Relaxed structures from a DFT study of these cases:
- Cu on Ga's site with added H near the interface of amorphous HfO2 on amorphous InGaZnO4
- Cu on Ga's site near the interface of amorphous HfO2 on amorphous InGaZnO4

They can include metastable forms and reference structures, such as a clean host or a free molecule. Learned potentials proposed many of the starting structures, and made any amorphous part.

A periodic cell (CuGa19HHf40In20O160Zn20, charge -1), relaxed in HSE06:
261
Lattice="11 0 0 0 11 0 0 0 26.3517" pbc="T T T"
O 7.852 1.067 0.081
O 6.021 8.402 0.13
In 1.712 9.31 0.23
O 4.343 5.719 0.434
O 5.179 0.074 0.464
Ga 0.834 4.33 0.722
O 3.412 8.269 0.67
O 10.345 5.575 0.845
In 9.522 2.128 0.915
Zn 5.24 2.011 1.026
O 0.199 7.943 1.125
O 7.636 9.77 1.528
Zn 6.958 7.48 1.605
O 7.16 5.401 1.722
In 4.831 9.547 1.808
O 0.738 10.272 1.839
In 1.864 1.02 1.906
In 9.688 9.542 1.86
O 0.762 2.835 1.99
O 1.825 5.371 1.961
Zn 7.276 0.581 2.095
O 3.63 2.122 2.179
Ga 8.987 5.482 2.201
In 3.636 6.586 2.217
O 8.774 7.425 2.289
O 6.604 2.386 2.412
Ga 0.648 6.761 2.475
O 9.273 0.819 2.642
O 9.218 3.635 2.634
Zn 2.917 3.753 2.848
O 5.344 7.734 2.793
O 3.194 10.427 2.805
Zn 6.224 4.183 2.996
O 1.983 7.808 3.128
O 4.484 4.834 3.436
O 5.833 10.814 3.378
O 10.447 5.896 3.604
Ga 1.625 9.601 3.556
Zn 4.231 0.918 3.694
In 0.083 3.822 3.794
Zn 8.165 2.432 3.908
O 10.302 9.252 3.903
O 1.21 0.575 4.083
O 1.975 3.99 4.539
In 9.103 7.564 4.498
In 10.182 0.317 4.595
O 7.647 5.962 4.564
In 5.799 7.171 4.768
Ga 6.819 10.348 4.825
O 3.698 6.79 4.9
O 6.752 3.292 5.041
O 7.291 8.628 4.954
O 8.157 0.638 5.209
O 10.167 2.576 5.152
O 3.749 1.69 5.375
O 2.061 9.403 5.407
In 3.647 4.781 5.478
Ga 7.25 4.806 5.957
In 2.026 0.575 6.065
Zn 5.437 2.106 6.093
Ga 2.993 7.972 6.07
O 5.959 0.043 6.298
O 5.634 5.628 6.346
O 9.927 7.432 6.417
O 10.941 10.688 6.476
O 4.731 8.462 6.675
Zn 0.387 8.736 6.722
Ga 10.637 2.934 6.908
Ga 7.726 0.869 7.087
O 0.126 4.655 7.261
O 1.806 7.287 7.258
O 8.365 4.839 7.417
O 3.32 4.282 7.454
Ga 9.846 5.978 7.493
Ga 4.865 10.12 7.484
O 1.012 1.837 7.558
O 6.526 2.182 7.697
O 3.135 10.727 7.672
O 9.228 2.05 7.757
Zn 5.446 7.001 7.773
Zn 1.786 5.473 8.013
O 8.455 10.463 8.012
In 10.364 0.253 8.457
O 0.652 9.455 8.751
O 6.958 7.389 8.885
In 7.905 3.305 8.986
Ga 4.415 4.282 8.988
O 5.746 10.452 9.008
Zn 2.077 2.156 9.081
O 4.44 6.155 9.178
O 10.301 6.537 9.228
Ga 2.411 9.954 9.222
In 7.532 9.256 9.404
Zn 5.59 1.294 9.522
O 3.993 2.521 9.492
O 6.173 4.328 9.717
O 3.635 8.687 9.667
Ga 0.012 8.165 9.942
O 2.113 5.478 9.971
O 2.198 0.414 10.287
O 10.032 0.752 10.431
O 7.238 1.879 10.371
Ga 3.131 7.015 10.357
O 9.224 3.879 10.508
In 6.297 6.268 10.502
O 9.454 8.807 10.549
Ga 9.637 5.65 10.72
O 1.37 2.745 10.845
O 1.465 7.921 11.037
Cu 4.308 9.443 11.27
O 7.141 9.668 11.362
In 8.254 0.443 11.488
Zn 0.621 0.588 11.524
Ga 1.639 4.45 11.479
O 8.131 6.322 11.521
In 3.282 1.935 11.551
O 4.58 6.764 11.724
O 5.213 1.329 11.861
O 3.467 4.064 11.918
O 10.991 5.269 11.907
Zn 6.481 2.864 12.022
H 5.143 0.478 12.39
In 9.771 3.188 12.445
In 8.696 8.522 12.51
O 0.552 10.055 12.701
Ga 4.404 5.3 12.824
Ga 1.097 8.354 12.882
O 8.006 2.067 12.997
O 4.67 10.036 12.973
O 6.099 4.489 13.052
O 10.926 1.676 13.213
O 10.453 7.533 13.329
O 2.75 1.086 13.367
O 8.598 10.552 13.376
O 1.335 4.038 13.514
Zn 7.706 5.772 13.534
O 2.05 6.828 13.491
Zn 5.744 8.632 13.525
O 7.272 7.638 13.678
O 9.414 4.635 13.934
Hf 0.261 5.757 14.063
Zn 10.492 10.818 14.092
Zn 3.28 10.394 14.268
Hf 1.569 2.278 14.404
O 4.218 5.566 14.641
Hf 7.76 0.954 14.83
O 1.939 8.954 14.87
O 5.889 2.333 15.156
Hf 3.006 7.203 15.31
O 4.755 8.232 15.255
Hf 5.606 4.288 15.374
O 7.294 5.238 15.516
O 0.901 0.378 15.648
O 9.275 10.998 15.725
O 8.761 2.458 15.802
O 3.113 2.753 15.809
O 1.669 5.676 15.838
O 10.223 6.089 15.837
O 6.383 10.891 15.83
O 0.419 2.895 15.929
Hf 9.095 4.44 16.139
O 3.819 10.695 16.16
Hf 4.677 1.399 16.547
Hf 10.332 1.351 16.792
Hf 5.675 9.213 16.767
Hf 1.205 9.697 16.794
O 7.382 8.208 16.985
O 2.317 7.864 17.188
O 10.71 8.286 17.161
O 5.401 4.388 17.333
Hf 1.851 3.449 17.405
Hf 0.548 6.424 17.41
O 10.816 4.361 17.616
O 8.231 4.792 17.908
O 4.956 7.498 17.894
O 10.501 10.644 17.996
O 5.887 1.554 18.122
Hf 8.96 8.876 18.142
Hf 6.637 6.254 18.167
O 3.49 2.382 18.287
O 2.283 10.292 18.324
O 1.049 1.929 18.403
O 9.325 2.055 18.412
O 2.053 5.22 18.545
O 5.099 9.963 18.65
O 7.94 10.508 18.698
Hf 3.482 8.56 19.047
Hf 5.229 3.32 19.188
O 8.045 7.3 19.198
Hf 9.757 3.904 19.299
O 10.543 6.154 19.301
Hf 2.536 0.897 19.648
Hf 9.562 0.516 19.73
O 5.738 5.427 19.703
O 1.611 7.84 19.739
Hf 6.257 0.288 19.827
O 9.914 8.885 20.023
O 6.819 2.648 20.238
O 4.527 1.327 20.398
Hf 1.325 5.822 20.367
O 8.551 4.901 20.504
O 0.44 0.258 20.625
O 2.918 10.006 20.639
O 0.406 4.049 20.656
O 4.2 7.67 20.702
O 9.613 2.331 20.844
O 4.138 3.883 20.801
Hf 9.215 6.806 20.856
O 8.035 0.253 21.049
Hf 0.726 9.19 21.068
O 2.235 2.047 21.346
O 5.946 9.936 21.505
Hf 4.618 5.771 21.607
Hf 7.585 3.631 21.814
O 0.103 7.029 21.764
Hf 0.348 2.288 21.882
O 7.887 7.841 21.924
O 2.494 5.956 21.98
Hf 4.104 2.375 22.318
O 6.445 5.248 22.284
Hf 4.121 9.255 22.271
Hf 7.841 9.799 22.454
O 2.019 8.713 22.61
O 10.045 9.584 22.58
O 3.994 0.262 22.853
O 6.141 2.497 22.911
O 8.848 5.516 22.874
O 5.036 7.408 23.115
O 4.092 4.316 23.216
O 8.696 2.865 23.347
Hf 1.486 6.976 23.447
O 0.565 0.841 23.454
O 0.381 3.421 23.536
Hf 7.209 6.712 23.576
O 8.479 0.089 24.069
O 7.201 8.761 24.154
O 3.229 2.144 24.302
Hf 9.639 4.428 24.405
Hf 10.373 10.428 24.393
O 3.924 9.291 24.513
O 6.095 0.325 24.569
Hf 7.262 2.023 24.611
O 0.047 6.04 24.582
O 2.91 6.361 24.706
Hf 4.099 0.265 24.873
O 5.852 5.846 24.899
O 0.585 8.639 24.899
Hf 1.169 2.067 25.001
Hf 3.948 4.362 25.176
O 8.471 6.368 25.25
Hf 4.545 7.433 25.318
O 8.173 3.636 25.652
O 5.511 3.076 25.76
Hf 7.241 10.035 25.804
O 10.78 0.793 25.932
O 10.7 3.306 25.945
Hf 10.129 7.283 25.872
O 9.284 9.248 25.915
O 2.208 3.705 25.998
O 2.355 0.383 26.111
Zn 6.753 4.814 26.287

A periodic cell (Ga20Hf40In20O160Zn20), relaxed in r2SCAN:
260
Lattice="11 0 0 0 11 0 0 0 26.3517" pbc="T T T"
O 7.863 1.055 0.064
O 6.045 8.405 0.114
In 1.723 9.323 0.23
O 4.378 5.712 0.438
O 5.179 0.093 0.46
Ga 0.87 4.349 0.715
O 3.433 8.271 0.669
In 9.525 2.174 0.887
O 10.379 5.608 0.89
Zn 5.237 2.029 1.002
O 0.208 7.972 1.121
O 7.621 9.785 1.539
Zn 6.977 7.51 1.598
O 7.176 5.434 1.702
In 4.838 9.573 1.815
O 0.742 10.304 1.845
In 1.877 1.051 1.903
In 9.693 9.577 1.856
O 0.751 2.852 1.981
O 1.844 5.374 1.986
Zn 7.269 0.608 2.072
O 3.656 2.159 2.196
Ga 8.993 5.519 2.232
In 3.638 6.61 2.205
O 8.784 7.463 2.309
O 6.62 2.429 2.369
Ga 0.649 6.776 2.471
O 9.262 0.857 2.638
O 9.221 3.67 2.64
O 5.358 7.756 2.789
O 3.195 10.452 2.825
Zn 2.948 3.782 2.887
Zn 6.196 4.217 2.922
O 1.981 7.832 3.134
O 5.834 10.865 3.389
O 4.505 4.888 3.471
O 10.458 5.937 3.643
Ga 1.608 9.623 3.571
Zn 4.218 0.94 3.715
In 0.098 3.85 3.787
Zn 8.147 2.462 3.859
O 10.333 9.297 3.924
O 1.216 0.628 4.095
In 9.123 7.61 4.516
In 10.184 0.377 4.595
O 1.989 3.997 4.575
O 7.668 5.991 4.551
In 5.792 7.189 4.757
Ga 6.825 10.383 4.83
O 3.675 6.834 4.948
O 6.764 3.293 5.037
O 7.29 8.66 4.991
O 8.155 0.687 5.21
O 10.167 2.635 5.176
O 3.731 1.727 5.399
O 2.062 9.448 5.431
In 3.639 4.819 5.54
Ga 7.258 4.823 5.92
In 2.008 0.618 6.093
Zn 5.424 2.171 6.056
Ga 2.991 8.024 6.119
O 5.963 0.094 6.315
O 5.64 5.633 6.34
O 9.907 7.523 6.478
O 10.942 10.748 6.507
O 4.744 8.486 6.725
Zn 0.378 8.815 6.774
Ga 10.618 3.034 6.92
Ga 7.726 0.963 7.068
O 0.086 4.75 7.354
O 8.322 4.91 7.433
O 1.813 7.447 7.392
O 3.254 4.517 7.55
Ga 4.859 10.166 7.471
O 0.97 1.911 7.593
Ga 9.79 6.073 7.552
O 6.472 2.248 7.689
Zn 5.523 6.992 7.744
O 3.122 10.735 7.721
O 9.188 2.145 7.76
O 8.462 10.558 8.008
Zn 1.719 5.629 8.084
In 10.375 0.378 8.483
O 7.106 7.314 8.81
O 0.617 9.533 8.831
In 7.821 3.412 8.948
O 5.727 10.463 9.032
Zn 1.979 2.271 9.137
Ga 4.144 4.508 9.235
O 4.522 6.41 9.271
O 10.328 6.623 9.289
In 7.594 9.22 9.271
Ga 2.395 9.996 9.284
Zn 5.476 1.448 9.399
O 3.871 2.658 9.483
O 6.054 4.356 9.948
Ga 10.964 8.277 10.037
O 3.727 8.952 10.028
O 2.386 5.433 10.067
O 2.079 0.461 10.301
O 7.181 1.912 10.289
O 9.94 0.842 10.468
O 9.109 3.945 10.526
In 6.36 6.357 10.541
Ga 3.213 7.168 10.526
O 9.348 8.923 10.589
Ga 9.679 5.672 10.754
O 1.31 2.782 10.91
O 1.471 7.931 11.056
Ga 4.981 10.007 11.104
O 6.811 9.504 11.216
O 5.027 0.841 11.322
In 8.097 0.42 11.4
Zn 0.542 0.543 11.547
In 3.285 1.873 11.553
Ga 1.698 4.439 11.592
O 8.197 6.407 11.565
Zn 6.572 3.101 11.755
O 0.037 5.259 11.897
O 4.652 6.783 11.856
O 3.525 3.98 12.012
In 9.748 3.108 12.381
In 8.684 8.438 12.573
O 0.327 9.939 12.623
O 4.33 9.479 12.767
O 7.857 2.041 12.909
Ga 4.464 5.245 12.867
Ga 1.105 8.32 12.965
O 6.171 4.477 13.069
O 10.818 1.571 13.205
O 8.36 10.477 13.23
O 2.696 1.022 13.349
O 2.072 6.696 13.432
O 10.447 7.46 13.356
O 1.294 3.933 13.548
Zn 5.558 8.269 13.484
Zn 7.775 5.721 13.622
O 7.239 7.568 13.737
O 9.43 4.547 13.916
Zn 10.293 10.736 14.014
Hf 0.263 5.681 14.083
Zn 3.318 10.325 14.152
Hf 1.466 2.149 14.439
Hf 7.52 0.928 14.726
O 4.279 5.51 14.689
O 1.903 8.853 14.741
O 5.719 2.251 15.104
Hf 3.013 7.126 15.274
O 4.744 8.195 15.3
Hf 5.68 4.224 15.394
O 0.731 0.326 15.546
O 7.374 5.158 15.566
O 9.039 10.883 15.586
O 8.532 2.363 15.736
O 6.13 10.82 15.744
O 2.936 2.631 15.832
O 1.674 5.638 15.824
O 0.172 2.837 15.909
O 10.225 6.012 15.855
O 3.419 10.704 16.066
Hf 9.199 4.287 16.162
Hf 4.542 1.272 16.524
Hf 10.113 1.199 16.655
Hf 1.33 9.727 16.713
Hf 5.825 9.048 16.781
O 7.516 8.085 16.919
O 2.407 7.849 17.137
O 10.808 8.269 17.113
O 5.42 4.31 17.332
Hf 1.784 3.375 17.441
Hf 0.593 6.411 17.419
O 10.877 4.346 17.643
O 8.302 4.665 17.92
O 5.077 7.411 17.91
O 10.502 10.606 17.895
O 5.851 1.478 18.047
Hf 9.049 8.797 18.127
Hf 6.734 6.132 18.18
O 9.325 2.008 18.339
O 3.474 2.311 18.268
O 2.277 10.265 18.343
O 1.028 1.936 18.539
O 2.107 5.166 18.54
O 5.112 9.921 18.547
O 7.961 10.425 18.604
Hf 3.539 8.508 19.019
Hf 5.217 3.23 19.152
O 8.108 7.222 19.193
Hf 9.808 3.828 19.301
O 10.583 6.137 19.304
Hf 9.636 0.453 19.674
Hf 2.546 0.854 19.666
O 5.825 5.315 19.712
O 1.66 7.79 19.693
Hf 6.297 0.256 19.764
O 9.971 8.897 19.99
O 6.837 2.526 20.169
O 4.548 1.28 20.371
Hf 1.38 5.781 20.36
O 8.605 4.823 20.523
O 0.493 0.195 20.611
O 2.977 9.942 20.619
O 0.43 4.034 20.688
O 4.255 7.607 20.665
O 9.661 2.251 20.791
O 4.159 3.838 20.787
Hf 9.257 6.737 20.897
O 8.087 0.198 20.963
Hf 0.785 9.138 21.041
O 2.257 2.012 21.362
O 5.971 9.925 21.454
Hf 4.667 5.724 21.597
Hf 7.551 3.549 21.742
O 0.159 7.026 21.75
Hf 0.371 2.258 21.875
O 7.891 7.835 21.867
O 2.541 5.932 21.98
Hf 4.118 2.339 22.313
O 6.507 5.203 22.288
Hf 4.167 9.229 22.256
Hf 7.88 9.785 22.411
O 2.069 8.691 22.605
O 10.06 9.562 22.569
O 4.014 0.231 22.837
O 6.154 2.43 22.871
O 8.953 5.638 22.859
O 5.08 7.386 23.095
O 4.143 4.293 23.209
O 8.7 2.903 23.285
O 0.597 0.826 23.448
Hf 1.524 6.96 23.446
O 0.4 3.415 23.517
Hf 7.247 6.719 23.559
O 8.504 0.117 24.026
O 7.245 8.758 24.129
O 3.25 2.127 24.289
Hf 9.675 4.434 24.36
Hf 10.39 10.425 24.373
O 3.953 9.271 24.51
O 6.11 0.308 24.558
Hf 7.292 2.002 24.585
O 0.09 6.029 24.605
O 2.947 6.339 24.701
Hf 4.113 0.248 24.864
O 5.889 5.838 24.887
O 0.601 8.637 24.884
Hf 1.191 2.071 24.999
Hf 3.994 4.351 25.176
O 8.486 6.341 25.264
Hf 4.577 7.42 25.313
O 8.23 3.606 25.639
O 5.56 3.061 25.727
Hf 7.258 10.029 25.793
O 10.782 0.817 25.919
O 10.739 3.352 25.922
Hf 10.149 7.283 25.869
O 9.292 9.258 25.912
O 2.256 3.692 26.011
O 2.37 0.393 26.108
Zn 6.84 4.834 26.255
